Simulation summary

vdW-DF2 run on SiHMe3 adsorbed on bare θ-TaN(0001), ending in Ta, coverage 1.12 per nm², reacted: split into SiC3H9 (on Ta) and H (on Ta), 1 Si-H bond opened (remark: the same calculation in r2SCAN+rVV10 missed its lab check; the surface is metastable, as it has a lower form; other products may be lower) finished: reactive adsorption energy relative to the gas-phase molecule (negative = exothermic) = -1.71 eV
B3LYP-D4/C-PCM with no outer waters run on [Ni(C3H4N2)3(H2O)3]²⁺ in aqueous solution, octahedral, triplet, ligand bound by 3 ring N, protonated at ring N ×3; ligand, in any protonation state: imidazole finished: harmonic wavenumber of the highest-frequency mode = 3832 cm^-1
r2SCAN+rVV10 run on (101) surface of α-cristobalite SiO2 with 4.9 Q³ silanols/nm², gain peak (mostly the O-H stretch of hydrogen-bonded OH bonded to Si) in the infrared difference spectrum (after less before, reacting groups only, field normal to the surface, 20 cm-1 line width) of the step O-H* + Hf(MeCp)2Me(OMe) → O-Hf(MeCp)Me(OMe)* + MeCpH, cell area 1.6 nm² (remark: such values missed their lab check in r2SCAN+rVV10; the product may have lower forms) finished: harmonic frequency = 3255 cm^-1
LAK on r2SCAN geometries run on In-Ga-Zn oxide (amorphous, 5:1:6 metal atomic ratio), In atom (bonded to 5 O at 2.09 to 2.20 Å), pristine, quenched model 6 (remark: such values missed their lab check, which had only other elements; a learned potential made the glass) finished: C_Q (e²qQ/h) of ¹¹⁵In = -121 MHz
DFT (r2SCAN) run on HfSi2 (Cmcm), free-standing 0.58 nm diameter [100] nanowire, 6 atoms per repeat, as Hf2Si4, 300 K, current along the wire (remark: not checked against measurements; magnetic here, unlike the bulk, perhaps spuriously; another spin state competes) finished: Sharvin conductance at a Fermi-level offset of -0.2 eV = 3.42 G₀, Sharvin conductance at a Fermi-level offset of -0.1 eV = 3.49 G₀, Sharvin conductance at a Fermi-level offset of +0.1 eV = 2.85 G₀, Sharvin conductance at a Fermi-level offset of +0.2 eV = 1.78 G₀
r2SCAN with semicore states run on amorphous In-Ga oxide (In:Ga = 3:1), Ga atom (bonded to 5 O at 1.90 to 2.10 Å), defect-free, quenched sample 8 (remark: such values missed their lab check; a learned potential made the glass) finished: ⁷¹Ga quadrupole coupling constant (C_Q) = 18.9 MHz
hybrid DFT (HSE06) run on alpha-quartz GeO2 (P3121), Al on Ge's site next to Y on Ge's site, in its lowest form at each charge (remark: the supercell may bias an open shell's anisotropy; not checked against measurements) finished: thermodynamic transition level ε(0/-1) relative to the valence band maximum at a hydrostatic volumetric strain of -1.5% = 2.789 eV, thermodynamic transition level ε(0/-1) relative to the valence band maximum at a hydrostatic volumetric strain of +1.5% = 2.693 eV, CTL (0/-1) referenced to the valence band edge, -2% in-plane biaxial strain on (001) = 2.681 eV, CTL (0/-1) referenced to the valence band edge, +2% in-plane biaxial strain on (001) = 2.735 eV, Fermi level above EV at which the stable charge state changes between 0 and -1, for the lowest-energy defect orientation at -1% strain under uniaxial stress along [100] = 2.771 eV, Fermi level above EV at which the stable charge state changes between 0 and -1, for the lowest-energy defect orientation at +1% strain under uniaxial stress along [100] = 2.780 eV
rev-vdW-DF2 run on a single Zr adatom on bare TiC(100) (remark: the same calculation in r2SCAN+rVV10 missed its lab check on barriers) finished: activation energy for adatom hopping along the easiest direction = 0.534 eV